| crystal | space group | system | theory | result |
|---|---|---|---|---|
| SnGeSi4N8 | Pm | +0.5% biaxial strain in the (001) plane | GFN1-xTB (tight binding) | calculated bandgap energy 1.67 eV |
| CdMn3S4 | P-3m1 | at 1.5 GPa | PBEsol | largest local magnetic moment (spin contribution) 4.273 μ_B |
| InB2AlP4 | Amm2, no. 38 | +2% axial strain in the [001] direction | HSE06@PBE | calculated bandgap energy 0.90 eV |
| VTiZr2C4 | Pmmm, no. 47 | +1% axial strain in the [100] direction | PBE | average volume per atom 11.5 Å³ per atom |